We ran HSEsol on Rb2LaIBr4 (R-3m) and found that its total magnetic moment per atom is 0.00 μB per atom.
We ran r2SCAN on GdHfTeI5 (P2/m) and found that its total magnetic moment per atom is 0.00 μB per atom.
When NiMnVO5 (C2/c) is calculated with r2SCAN+U, the total magnetic moment per atom is 0.25 μB per atom.
When Rb2CuFe(CN)6 (I4/mmm) is calculated with r2SCAN, the total magnetic moment per atom is 0.06 μB per atom.